Task: estimate the r²SCAN+rVV10 result for non-crystalline HZO (Hf:Zr = 92:8) (remark: a learned potential made the glass).
Answer: density 9.168 g/cm^3, modulus of elasticity 145 GPa, average number of nearest neighbors per cation 6.42, mean nearest-neighbour bond distance 2.104 Å and formation energy per atom -3.72 eV atom⁻¹

Task: estimate the r²SCAN with HSE06's shift result for non-crystalline silicon titanium lithium oxide (Si0.61Ti0.24Li0.15O1.775) (remark: a learned potential made the glass).
Answer: theoretical Tauc gap energy ET 4.80 eV and optical constant n at 633 nm 1.669

Q: What does DFT-HSE06 give for amorphous Ge33Se67 (remark: a learned potential made the glass)?
A: The theoretical bandgap without tail states is 2.24 eV.

Q: What does a learned potential give for non-crystalline Se-Ge (33.5 at.% Ge, balance Se)?
A: The density is 3.956 g/cm^3, the number density of atoms is 31.00 atoms/nm³ and the average coordination number is 2.677.

Task: estimate the DFT-r2SCAN result for non-crystalline hafnium yttrium aluminum oxide (Hf0.73Y0.2Al0.07O1.865) (remark: a learned potential made the glass).
Answer: static k value 19.4

Task: estimate the DFT-r2SCAN result for non-crystalline silicon phosphorus oxide (Si0.73P0.27O2.135) (remark: a learned potential made the glass).
Answer: static k value 4.23

Task: estimate the r²SCAN with HSE06's shift result for non-crystalline zinc tin tungsten oxide (Zn0.52Sn0.33W0.15O1.63) (remark: a learned potential made the glass).
Answer: theoretical Tauc gap energy ET 3.30 eV and optical constant n at 633 nm 2.051

Q: What does r²SCAN with HSE06's shift give for amorphous Si69La12Al10P9 oxide (remark: a learned potential made the glass)?
A: The optical constant n at 633 nm is 1.555.

Q: What does r²SCAN with HSE06's shift give for non-crystalline SiN0.316 (mass density 2.615 g cm⁻³) (remark: a learned potential made the glass; this method failed a lab check: refractive index)?
A: The optical constant n at 633 nm is 3.532.

Task: estimate the r²SCAN with HSE06's shift result for non-crystalline Ge-Te-Ga-S (31 at.% Te, 16 at.% Ga and 13 at.% S, balance Ge) (remark: a learned potential made the glass; this method failed a lab check: Tauc gap, between like materials).
Answer: theoretical Tauc gap energy ET 0.571 eV

Q: What does a learned potential give for amorphous As24Sb23Ge11.5Se30.3Te11.2?
A: The density is 5.100 g/cm^3, the number density of atoms is 33.18 atoms/nm³ and the average coordination number is 2.855.

Q: What does r²SCAN with HSE06's shift give for amorphous Al74Mg18Ba8 oxynitride with 13% N (remark: a learned potential made the glass)?
A: The theoretical Tauc gap energy ET is 4.77 eV and the optical constant n at 633 nm is 1.734.

Task: estimate the r²SCAN+rVV10 result for amorphous Ge42As24Se34 (remark: a learned potential made the glass).
Answer: density 4.879 g/cm^3, modulus of elasticity 36.4 GPa, average coordination number 3.07, mean nearest-neighbour bond distance 2.466 Å and formation energy per atom -0.0418 eV atom⁻¹

Q: What does r²SCAN+rVV10 give for non-crystalline LaAlHfON (20.2 at.% La, 12 at.% Al, 10.7 at.% Hf, 32 at.% O and 25.1 at.% N) (remark: a learned potential made the glass)?
A: The density is 6.502 g/cm^3, the modulus of elasticity is 101 GPa, the average number of nearest neighbors per cation is 5.48, the mean nearest-neighbour bond distance is 2.285 Å and the formation energy per atom is -2.64 eV atom⁻¹.

Q: What does r²SCAN with HSE06's shift give for non-crystalline titanium zirconium niobium silicon oxide (Ti0.38Zr0.3Nb0.19Si0.13O2.095) (remark: a learned potential made the glass)?
A: The theoretical Tauc gap energy ET is 4.22 eV and the optical constant n at 633 nm is 2.170.

Q: What does DFT-r2SCAN give for non-crystalline Te-Ge-Sb (14 at.% Ge and 11 at.% Sb, balance Te) (remark: a learned potential made the glass)?
A: The static k value is 37.9.

Task: estimate the r²SCAN+rVV10 result for non-crystalline SiCaON (25.5 at.% Si, 19.2 at.% Ca, 25.4 at.% O and 29.9 at.% N) (remark: a learned potential made the glass).
Answer: density 2.931 g/cm^3, modulus of elasticity 114 GPa, average number of nearest neighbors per cation 4.89, mean nearest-neighbour bond distance 2.105 Å and formation energy per atom -2.15 eV atom⁻¹

Task: estimate the r²SCAN with HSE06's shift result for non-crystalline hafnium zirconium lanthanum oxide (Hf0.52Zr0.31La0.17O1.915) (remark: a learned potential made the glass).
Answer: theoretical Tauc gap energy ET 5.23 eV and optical constant n at 633 nm 2.104

Q: What does r²SCAN+rVV10 give for amorphous Si57B24Al19 oxide (remark: a learned potential made the glass)?
A: The density is 2.239 g/cm^3, the modulus of elasticity is 65.4 GPa, the average number of nearest neighbors per cation is 3.79, the mean nearest-neighbour bond distance is 1.596 Å and the formation energy per atom is -2.88 eV atom⁻¹.

Task: estimate the DFT-r2SCAN result for non-crystalline IGO (In:Ga = 53:47) (remark: a learned potential made the glass).
Answer: static k value 13.8

Q: What does r²SCAN+rVV10 give for non-crystalline tantalum magnesium aluminum oxide (Ta0.74Mg0.19Al0.07O2.145) (remark: a learned potential made the glass)?
A: The density is 7.090 g/cm^3, the modulus of elasticity is 108 GPa, the average number of nearest neighbors per cation is 5.53, the mean nearest-neighbour bond distance is 1.971 Å and the formation energy per atom is -3.05 eV atom⁻¹.

Q: What does r²SCAN with HSE06's shift give for non-crystalline SiBON (24.5 at.% Si, 15 at.% B, 38.1 at.% O and 22.4 at.% N) (remark: a learned potential made the glass)?
A: The theoretical Tauc gap energy ET is 5.39 eV and the optical constant n at 633 nm is 1.654.

Q: What does r²SCAN+rVV10 give for non-crystalline silicon lanthanum titanium boron oxide (Si0.58La0.16Ti0.15B0.11O1.865) (remark: a learned potential made the glass)?
A: The density is 3.189 g/cm^3, the modulus of elasticity is 64.8 GPa, the average number of nearest neighbors per cation is 4.54, the mean nearest-neighbour bond distance is 1.883 Å and the formation energy per atom is -3.10 eV atom⁻¹.

Q: What does DFT-r2SCAN give for a-Fe-B-Ta-W (22 at.% B, 8 at.% Ta and 8 at.% W, balance Fe) (remark: a learned potential made the glass)?
A: The density is 9.779 g/cm^3, the average coordination number is 12.0, the mean nearest-neighbour bond distance is 2.515 Å and the formation energy per atom is 0.0630 eV atom⁻¹.